First-principles data

crystal  system  functional  remark  result
amorphous multicomponent oxide with In, Ga and Zn cations in a mole ratio of 1:1:2  hydroxyl's O at interstitial H (charge -1; with two electrons trapped on metals)  LAK on r2SCAN geometries  such values missed their lab check; a learned potential made the glass; some sites may ionize in a larger cell; some sites aren't minima in HSE06; most sites include a lasting rearrangement of the glass; most sites are probably less stable than at charge +1  ¹⁷O C_Q magnitude (mean of 21 sites) 5.82 MHz; unsigned ¹⁷O QCC (C_Q), min. over 21 sites 3.16 MHz; largest absolute ¹⁷O quadrupole coupling constant C_Q among 21 sites 7.25 MHz; standard deviation (1σ) of the magnitude of the ¹⁷O quadrupolar coupling constant C_Q over 21 sites 1.06 MHz; size of the quadrupole coupling C_Q of ¹⁷O (mean over the 4 sites where it's bonded to 1 In, 1 Ga and 1 Zn) 5.29 MHz; 9-site mean of the magnitude of C_Q = eQV_zz/h for O-17 bound to 1 In and 2 Zn 5.88 MHz
amorphous multicomponent oxide with In, Ga and Zn cations in a mole ratio of 1:3:6  O atom (of those within 4 Å) whose 1s level changes most at an O vacancy (charge +2)  DFT (r2SCAN)  such values missed their lab check; a learned potential made the glass; some sites aren't minima in HSE06; some sites include a lasting rearrangement of the glass  size of the quadrupole coupling C_Q of ¹⁷O (mean over the 4 sites where it's bonded to 1 In, 1 Ga and 2 Zn) 2.74 MHz
amorphous multicomponent oxide with In, Ga and Zn cations in a mole ratio of 2:1:1  O atom (of those within 4 Å) whose 1s level changes most at an O vacancy (charge 0)  LAK on r2SCAN geometries  such values missed their lab check; a learned potential made the glass; some sites may ionize in a larger cell; some sites include a lasting rearrangement of the glass  4-site mean of the magnitude of C_Q = eQV_zz/h for O-17 bound to 2 In and 1 Zn 4.19 MHz
amorphous In-Ga-Zn oxide (In:Ga:Zn = 2:1:2)  O atom (of those within 4 Å) whose 1s level changes most at an O vacancy (charge +2)  HSE06 on r2SCAN geometries  such values missed their lab check; a learned potential made the glass; some sites include a lasting rearrangement of the glass  ¹⁷O C_Q magnitude (mean of 16 sites) 4.14 MHz; unsigned ¹⁷O QCC (C_Q), min. over 16 sites 1.72 MHz; largest absolute ¹⁷O quadrupole coupling constant C_Q among 16 sites 6.45 MHz; standard deviation (1σ) of the magnitude of the ¹⁷O quadrupolar coupling constant C_Q over 16 sites 1.46 MHz
a-InGaZnO₄ at a low density of 5.24 g/cm³  O atom (of those within 4 Å) whose 1s level changes most at an O vacancy holding one H (charge +1)  DFT (r2SCAN)  such values missed their lab check; a learned potential made the glass; some sites aren't minima in HSE06; some sites include a lasting rearrangement of the glass  ¹⁷O C_Q magnitude (mean of 24 sites) 4.30 MHz; unsigned ¹⁷O QCC (C_Q), min. over 24 sites 1.95 MHz; largest absolute ¹⁷O quadrupole coupling constant C_Q among 24 sites 6.66 MHz; standard deviation (1σ) of the magnitude of the ¹⁷O quadrupolar coupling constant C_Q over 24 sites 1.24 MHz; 5-site mean of the magnitude of C_Q = eQV_zz/h for O-17 bound to 1 Ga and 2 Zn 4.86 MHz; size of the quadrupole coupling C_Q of ¹⁷O (mean over the 6 sites where it's bonded to 1 In, 1 Ga and 1 Zn) 5.06 MHz
amorphous In-Ga-O with In:Ga = 1:1  hydroxyl's O at interstitial H (charge +1)  LAK on r2SCAN geometries  such values missed their lab check; a learned potential made the glass; some sites include a lasting rearrangement of the glass  ¹⁷O C_Q magnitude (mean of 16 sites) 5.71 MHz; unsigned ¹⁷O QCC (C_Q), min. over 16 sites 3.71 MHz; largest absolute ¹⁷O quadrupole coupling constant C_Q among 16 sites 6.98 MHz; standard deviation (1σ) of the magnitude of the ¹⁷O quadrupolar coupling constant C_Q over 16 sites 0.82 MHz; size of the quadrupole coupling C_Q of ¹⁷O (mean over the 3 sites where it's bonded to 2 In) 5.75 MHz; 5-site mean of the magnitude of C_Q = eQV_zz/h for O-17 bound to 2 In and 1 Ga 5.93 MHz
amorphous In-Ga-Zn oxide (In:Ga:Zn = 1:3:2)  O atom (of those within 4 Å) whose 1s level changes most at an O vacancy (charge +2)  DFT (r2SCAN)  such values missed their lab check; a learned potential made the glass; some sites include a lasting rearrangement of the glass  3-site mean of the magnitude of C_Q = eQV_zz/h for O-17 bound to 1 In and 2 Ga 5.21 MHz; size of the quadrupole coupling C_Q of ¹⁷O (mean over the 3 sites where it's bonded to 1 In, 2 Ga and 1 Zn) 2.29 MHz
amorphous multicomponent oxide with In, Ga and Zn cations in a mole ratio of 5:1:3  hydroxyl's O at an O vacancy holding two H (charge +2)  HSE06 on r2SCAN geometries  such values missed their lab check; a learned potential made the glass; some sites include a lasting rearrangement of the glass  ¹⁷O C_Q magnitude (mean of 4 sites) 5.05 MHz; unsigned ¹⁷O QCC (C_Q), min. over 4 sites 4.35 MHz; largest absolute ¹⁷O quadrupole coupling constant C_Q among 4 sites 5.93 MHz; standard deviation (1σ) of the magnitude of the ¹⁷O quadrupolar coupling constant C_Q over 4 sites 0.69 MHz